Computed values

We ran HSE12s on Cu substituting for Pt in a sheet of PtPdTe3S (1 in 4) and found that its mean density of states in a window of roughly ±0.4 eV centred on EF is 0.305 states/eV per atom.

We ran DFT-PBEsol on neutral V_Zr (site 1 of 3) in Zr2S3 (P-31c, #163) (40-atom cell) and found that its mean density of states in a window of roughly ±0.4 eV centred on EF is 0.368 states/eV per atom.

When a neutral H interstitial in PtAu3 (C2/m) (32-atom cell) is calculated with DFT-PBEsol, the mean density of states in a window of roughly ±0.4 eV centred on EF is 0.293 states/eV per atom.

When Bi_Te (next to 1 V and 2 Zr) in Zr3VTe8 (R-3m, #166) (1 in 16) is calculated with r²SCAN+D3(BJ), the mean density of states in a window of roughly ±0.4 eV centred on EF is 0.446 states/eV per atom, the spin polarization near the Fermi level is 32.93 %, the net μ_spin per cell is 3.303 μ_B and the highest spin magnetic moment among all atomic sites is 1.940 μ_B.